Calculated properties

PBE predicts that the (001) surface of TlCu2S2 (I4/mmm) has a surface energy per unit area of 0.12 J m-2.

r²SCAN+rVV10 predicts that a (001) slab of HfV2C (P4/nmm) has a surface energy per unit area of 2.38 J m-2.

r²SCAN gives a (110) slab of LaNi2B2C (I4/mmm) (no spin) a surface energy per unit area of 1.56 J m-2.

r²SCAN predicts that a (011) slab of PtGe2 (Pnnm) has a surface energy per unit area of 0.96 J m-2.

r²SCAN+rVV10 gives a (100) slab of marcasite-type FeSe2 (no spin) a surface energy per unit area of 1.67 J m-2.

r²SCAN+rVV10 predicts that the (10-13) surface of MgIBr (P-3m1) has a surface energy per unit area of 0.23 J m-2.